DFT results

DFT (r2SCAN) run on BaSnGeO5 (C2/c) finished: conduction-band effective mass = 0.36 mₑ
DFT (r2SCAN) run on Ca2YRuO6 (P21/c) finished: electron effective mass for density of states calculations = 2.2 mₑ, electron effective density of states (Nc) at 300 K = 8.5e+19 per cm³, CB1–CB2 separation within the CBM spin channel = 0.24 eV, hole eff. mass = 4.1 mₑ, hole DOS effective mass = 4.0 mₑ, effective density of states for holes at T = 300 K = 2e+20 per cm³
DFT (r2SCAN) run on sodium gold oxide (Na₃AuO₃) (P4₂/mnm, No. 136) finished: volume per atom = 14.1 Å3/atom
DFT (r2SCAN) run on Hf₃C₂P (P6₃/mmc, No. 194) finished: Drude plasma energy ħΩ_p = 4.25 eV, rms electron group velocity at E_F = 6.73 ×10⁵ m/s, λ × ρ_0 = 18.4 ×10⁻¹⁶ Ω m², lowest free-carrier plasma energy = 1.76 eV, largest principal value of ω_p = 5.05 eV, resistivity × MFP along the best axis = 13.0 ×10⁻¹⁶ Ω m²